Calculated properties

According to WC, the (10-10) surface of Mg3Y3Au2Cu (space group P-62m) (13.0 Å film) (remark: doubtful: it includes the strain energy of another functional's geometry) has a surface formation energy of 1.5 J m-2.
At the PET-MAD-S 1.6 (machine-learned potential) level, a (100)-oriented surface of monoclinic Pt5Ge2 (space group C2/c) (t_film = 10.7 Å) (remark: doubtful) shows a surface formation energy of 1.2 J m-2.
At the hybrid DFT (HSE06) level, a (010)-oriented surface of orthorhombic TiSn2 (space group Fddd) (t_film = 4.8 Å) (remark: doubtful: it includes the strain energy of another functional's geometry) shows a surface formation energy of 0.9 J m-2.
At the DFT (PBEsol) level, the (10-10) surface of TaIrCo (space group P63/mmc) (14.6 Å film) shows a surface formation energy of 2.8 J m-2.
According to DFT (r2SCAN), a (11-20)-oriented surface of rhombohedral Sr2AgO2Br (space group R-3m) (t_film = 8.0 Å) has a surface formation energy of 0.7 J m-2.
According to DFT (PBEsol), a (101)-oriented surface of ThCr2Si2-type LaCo2P2 (t_film = 7.1 Å) has a surface formation energy of 1.5 J m-2.
According to DFT (PBEsol), a (11-20)-oriented surface of rhombohedral Cs3K2AuAs2 (space group R-3m) (t_film = 14.9 Å) has a surface formation energy of 0.3 J m-2.
At the PET-OMat-S (machine-learned potential) level, a (10-10)-oriented surface of hexagonal La3Rh2In3 (space group P-62m) (t_film = 19.8 Å) shows a surface formation energy of 0.9 J m-2.
At the DFT (PBEsol) level, a (100)-oriented surface of monoclinic Ti2Te3 (space group C2/m) (t_film = 18.0 Å) shows a surface formation energy of 0.2 J m-2.
At the hybrid DFT (HSE06) level, the (010) surface of MgAuBiTe3 (space group P21/m) (8.8 Å film) (remark: doubtful: it includes the strain energy of another functional's geometry) shows a surface formation energy of 0.0 J m-2.
At the r²SCAN+SOC level, the (11-20) surface of CaCuSb (space group P63/mmc) (6.6 Å film) shows a surface formation energy of 1.0 J m-2.
At the DFT (PBEsol) level, a (0001)-oriented surface of hexagonal Mn3Sn (space group P6_3/mmc) (t_film = 8.5 Å) shows a surface formation energy of 1.9 J m-2.
At the WC level, a (010)-oriented surface of double perovskite La2NiTiO6 (t_film = 11.1 Å) (remark: doubtful: it includes the strain energy of another functional's geometry) shows a surface formation energy of 1.3 J m-2.
According to rev-vdW-DF2, a (010)-oriented surface of monoclinic VMo4 (space group C2/m) (t_film = 8.7 Å) (remark: doubtful: it includes the strain energy of another functional's geometry) has a surface formation energy of 3.2 J m-2.
According to hybrid DFT (HSE06), a (10-10)-oriented surface of rhombohedral KBr3 (space group R-3m) (t_film = 10.7 Å) has a surface formation energy of 0.1 J m-2.
At the PET-OMat-S (machine-learned potential) level, the (11-20) surface of Ba2Pt6GaAs (space group R-3m) (10.0 Å film) shows a surface formation energy of 0.8 J m-2.